Calculated properties

[PBEsol ΔSCF on r2SCAN+rVV10 geometries] fluorine-terminated alpha-Al2O3(0001) with 15.3 bridging fluorine atoms per square nanometer, surface Al atom (bonded to 2 F and 3 O; 1.1 Å below the adsorbate-free surface's top heavy atom) beside reacted CH2 (turned into CH2F (with F from the slab, on Al)), adsorption density 0.73 nm⁻² (remark: its lab check passed, but had no case like this; its calibration, in a metal, may not carry over; other products may be lower): Al 2p3/2 BE (vs. E_vac of the adsorbate-free surface, one-point calibration to experiment) = 81.45 eV
[RPBE ΔSCF on r2SCAN+rVV10 geometries] Al(111) (clean surface), surface Al atom (bonded to 6 Al, and to F of the adsorbate; 0.4 Å above the adsorbate-free surface's top heavy atom) beside reacted hexafluorobutadiene (split into 2 × F (on Al) and C4F4 (on Al)), adsorption density 0.91 nm⁻² (remark: its lab check passed, but had no case like this; other products may be lower): Al 2p3/2 BE (vs. EF, one-point calibration to experiment) = 72.89 eV, aluminum 2p3/2 core-electron binding energy shift (ΔCEBE) from the same level in the substrate = 0.24 eV